{"compound": "the aqueous cleavage of the Ge-H bond of GeH3-H by HF2⁻ with NH4⁺", "system": "3 further explicit waters, etchant at 1 mol/L, its parts already together, direct path with no adduct", "method": "LC-ωPBE-D3(BJ)/SMD//B3LYP-D4", "remark": "this method missed its lab check; ωB97M-V's barriers for Ge and SiGe are far above those from measured etch rates", "free energy of activation ΔG_act (25 °C, max. rise from reactants or any prior minimum) [kJ mol⁻¹]": 130.9, "lg(k/s⁻¹) per bond from Eyring theory at 25 °C and c(preassociated etchant) = 1 mol/L": -10.1}
{"compound": "amorphous In-Ga-Zn oxide (In:Ga:Zn = 1:4:1)", "system": "O atom (bonded to 1 In and 2 Ga; 1.81 Å from the defect) at an O vacancy (charge 0; the missing O was bonded to 3 Ga; nearest metals Ga at 2.2 Å, Ga at 2.3 Å, Ga at 2.3 Å, Zn at 2.8 Å and Ga at 3.1 Å)", "method": "LAK on r²SCAN geometries", "remark": "such values missed their lab check; a learned potential made the glass; includes a lasting rearrangement of the glass; the sign means little, as η is near 1", "¹⁷O quadrupole coupling C_Q (eQV_zz/h) [MHz]": -4.29}
{"compound": "amorphous In-Ga-Zn-O (In:Ga:Zn = 4:1:1)", "system": "O atom (bonded to 2 In and 1 Ga; 3.57 Å from the defect) at an O vacancy holding one H (charge -1; as H on metal; the missing O was bonded to 2 In, 1 Ga and 1 Zn; nearest metals In at 1.7 Å, Ga at 1.8 Å, Zn at 2.3 Å, In at 2.5 Å and Zn at 3.8 Å)", "method": "HSE06 on r²SCAN geometries", "remark": "such values missed their lab check; a learned potential made the glass; metals trap two of the electrons, and in HSE06 such forms are almost never as stable as charge +1", "¹⁷O quadrupole coupling C_Q (eQV_zz/h) [MHz]": 4.91}
{"compound": "hexagonal La₂O₃", "space_group": "P3̄m1, no. 164", "system": "substitutional C on the La site, net spin moment: 2 μB for charge -3, 1 μB for charge -4", "method": "HISS", "remark": "the same atoms are lower as another defect", "mass-weighted atomic displacement between the relaxed -3 and -4 charge states [amu^½ Å]": 3.30, "maximum displacement of any atom between the q = -3 and q = -4 geometries [angstrom]": 0.16}